First-principles data

Calculations on ScHf5P6 (scandium hafnium phosphide) [C2/m, #12] with r2SCAN yield a 3d-projected local density of states at the Fermi level per eV per scandium atom of 0.48, a 5d-projected local density of states at the Fermi level per eV per hafnium atom of 0.60 and a 3p-projected local density of states at the Fermi level per eV per phosphorus atom of 0.11.
Calculations on La7Ni2S2 (lanthanum nickel sulfide) [Imm2, #44] with r2SCAN yield an average Bader volume per La atom of 27.5 Å^3, an average Bader volume per Ni atom of 26.4 Å^3 and an average Bader volume per S atom of 28.1 Å^3.